Simulation summary

Crystal; Method; Shortest distance across [Å]; Interface dipole [eV]
ruthenium aluminide (100)/strontium stannate (010) stack; r2SCAN+rVV10; 2.12; 0.0988